Computed values

r2SCAN meta-GGA gives MgHf2Zr2 [Cmcm] a Hf 5d orbital occupancy per atom of 3.1, a DOS-weighted average of E − EF over occupied Hf 5d states of -1.60 eV, a Zr 4d orbital occupancy per atom of 3.3 and a DOS-weighted average of E − EF over occupied Zr 4d states of -1.32 eV. r2SCAN meta-GGA gives NaH3As2O7 [C2/m] a mean atomic volume of 11.1 Å^3/atom. r2SCAN meta-GGA gives Pd2Cu2Au [C2/m] an absorptive part ε2 of the interband dielectric function averaged from 800 to 2500 nm of 34. r2SCAN meta-GGA predicts that NbPdGa [P63/mmc] has a ħω_p (intraband, unscreened) of 5.17 eV, a minimum principal-axis bare plasma energy ħω_p,min of 3.52 eV, a lowest plasmon excitation energy of 16.72 eV, a plasmonic figure of merit −ε′/ε″ at 633 nm of 0.02, a solar energy absorption of an opaque layer of 39 % and a visible transmittance T_vis at a film thickness of 10 nm of 22 %.